DFT results

compound; functional; remark; result
largely disordered La3Ti/a-HfO2 gate stack; DFT-r2SCAN; "a learned potential made the glass; this method failed its lab check"; Φm,eff 3.251 eV
Ag(001) on LiYF4(101) (scheelite structure); r²SCAN+rVV10; -; equilibrium interface separation deq 2.18 Å